First-principles data

Selenium at the arsenic position in AlAs (charge +1, no free-carrier scattering, 1e20 defects/cm³) was studied in r²SCAN + T-matrix and Boltzmann transport (remark: this method missed its lab check on dopants that give free carriers; the defect's scattering is probably a little low; the change in the bonds probably reaches beyond the atoms calculated), where its ⟨τph-def⁻¹⟩ at 0.5 THz equals 0.00062 ns⁻¹, its ⟨τph-def⁻¹⟩ at 1 THz equals 0.012 ns⁻¹, its ⟨τph-def⁻¹⟩ at 1.5 THz equals 0.076 ns⁻¹, its ⟨τph-def⁻¹⟩ at 2 THz equals 0.42 ns⁻¹, its ⟨τph-def⁻¹⟩ at 3 THz equals 3.8 ns⁻¹ and its ⟨τph-def⁻¹⟩ at 4 THz equals 2.6 ns⁻¹.
Within PBEsol (partly with r²SCAN force constants) + T-matrix and Boltzmann transport, tungsten at the hafnium position in monoclinic HfO2 in P21/c (charge +2, no free-carrier scattering, 1e20 defects/cm³) (remark: the same calculation in r2SCAN missed its lab check on dopants that give free carriers; the defect's scattering is probably a little low; the change in the bonds probably reaches beyond the atoms calculated; the host's anharmonic force constants fit less well than usual) is found to have a ⟨τph-def⁻¹⟩ at 1.5 THz of 0.87 ns⁻¹, a ⟨τph-def⁻¹⟩ at 2 THz of 3.4 ns⁻¹, a ⟨τph-def⁻¹⟩ at 3 THz of 21 ns⁻¹, a ⟨τph-def⁻¹⟩ at 4 THz of 36 ns⁻¹, a ⟨τph-def⁻¹⟩ at 6 THz of 52 ns⁻¹ and a ⟨τph-def⁻¹⟩ at 8 THz of 73 ns⁻¹.
Within r²SCAN + T-matrix and Boltzmann transport, iodine at the arsenic position in GaAs (charge +2, no free-carrier scattering, 1e20 defects/cm³) (remark: this method missed its lab check on dopants that give free carriers; the defect's scattering is probably a little low) is found to have a ⟨τph-def⁻¹⟩ at 0.5 THz of 0.048 ns⁻¹, a ⟨τph-def⁻¹⟩ at 1 THz of 1.1 ns⁻¹, a ⟨τph-def⁻¹⟩ at 1.5 THz of 16 ns⁻¹, a ⟨τph-def⁻¹⟩ at 2 THz of 66 ns⁻¹, a ⟨τph-def⁻¹⟩ at 3 THz of 42 ns⁻¹ and a ⟨τph-def⁻¹⟩ at 4 THz of 67 ns⁻¹.
Interstitial F in 3C-SiC in F-43m (charge +1, no free-carrier scattering, 1e20 defects/cm³) was studied in r²SCAN + T-matrix and Boltzmann transport (remark: this method missed its lab check on dopants that give free carriers; the defect's scattering is probably a little low; rough, as an atom is too loosely held to be harmonic), where its ⟨τph-def⁻¹⟩ at 2 THz equals 0.24 ns⁻¹, its ⟨τph-def⁻¹⟩ at 3 THz equals 2.1 ns⁻¹, its ⟨τph-def⁻¹⟩ at 4 THz equals 2.5 ns⁻¹, its ⟨τph-def⁻¹⟩ at 6 THz equals 86 ns⁻¹, its ⟨τph-def⁻¹⟩ at 8 THz equals 55 ns⁻¹ and its ⟨τph-def⁻¹⟩ at 12 THz equals 54 ns⁻¹.
Within PBEsol (partly with r²SCAN force constants) + T-matrix and Boltzmann transport, sulfur at the oxygen position in MgO (neutral, 1e20 defects/cm³) (remark: the same calculation in r2SCAN missed its lab check) is found to have a ⟨τph-def⁻¹⟩ at 2 THz of 0.15 ns⁻¹, a ⟨τph-def⁻¹⟩ at 3 THz of 0.97 ns⁻¹, a ⟨τph-def⁻¹⟩ at 4 THz of 4.3 ns⁻¹, a ⟨τph-def⁻¹⟩ at 6 THz of 80 ns⁻¹, a ⟨τph-def⁻¹⟩ at 8 THz of 170 ns⁻¹ and a ⟨τph-def⁻¹⟩ at 12 THz of 190 ns⁻¹.
Within PBEsol (partly with r²SCAN force constants) + T-matrix and Boltzmann transport, gadolinium at the aluminum position in AlN (neutral, 1e20 defects/cm³) (remark: the same calculation in r2SCAN missed its lab check) is found to have a ⟨τph-def⁻¹⟩ at 2 THz of 17 ns⁻¹, a ⟨τph-def⁻¹⟩ at 3 THz of 750 ns⁻¹, a ⟨τph-def⁻¹⟩ at 4 THz of 140 ns⁻¹, a ⟨τph-def⁻¹⟩ at 6 THz of 80 ns⁻¹, a ⟨τph-def⁻¹⟩ at 8 THz of 100 ns⁻¹ and a ⟨τph-def⁻¹⟩ at 12 THz of 76 ns⁻¹.
Li on Ga's site in wurtzite GaN in P63mc (charge -2, no free-carrier scattering, 1e20 defects/cm³) was studied in r²SCAN + T-matrix and Boltzmann transport (remark: this method missed its lab check on dopants that give free carriers; the defect's scattering is probably a little low), where its ⟨τph-def⁻¹⟩ at 1 THz equals 0.089 ns⁻¹, its ⟨τph-def⁻¹⟩ at 1.5 THz equals 0.44 ns⁻¹, its ⟨τph-def⁻¹⟩ at 2 THz equals 1.3 ns⁻¹, its ⟨τph-def⁻¹⟩ at 3 THz equals 6.6 ns⁻¹, its ⟨τph-def⁻¹⟩ at 4 THz equals 27 ns⁻¹ and its ⟨τph-def⁻¹⟩ at 6 THz equals 66 ns⁻¹.
Beryllium at the gallium position in monoclinic Ga2O3 (tetrahedral Ga site, charge -1, no free-carrier scattering, 1e20 defects/cm³) was studied in PBEsol (partly with r²SCAN force constants) + T-matrix and Boltzmann transport (remark: the same calculation in r2SCAN missed its lab check on dopants that give free carriers; the defect's scattering is probably a little low; the change in the bonds probably reaches beyond the atoms calculated; the longest shear waves are probably too slow), where its ⟨τph-def⁻¹⟩ at 1 THz equals 0.11 ns⁻¹.